Computed values

optB88-vdW//r2SCAN+rVV10 predicts that the reaction O-H* + Hf(NEtMe)4 → O-Hf(NEtMe)3* + HNEtMe (Hf(NEtMe)4 = tetrakis(ethylmethylamido)hafnium) at a full inhibitor layer of bis(dimethylamino)dimethylsilane (bound by SiMe2(NMe2)2 + H* → SiC4H12N* + C2H7N; 2.1 per nm²), less one molecule per cell, on amorphous SiO2 with 4.1 OH/nm² (1.45 nm² cell) (remark: not checked against measurements; one patch of a glass that a learned potential made; the reference layer relaxed to a lower form; the slab has a lower form) has an energy of the transition state with respect to the separated reactants of -1.03 eV, a surface reaction barrier starting from the adsorbed state of 0.27 eV, a final-state energy with products adsorbed, relative to reactants at infinite separation of -2.29 eV and a net reaction energy with reactants and products at infinite separation of -1.67 eV.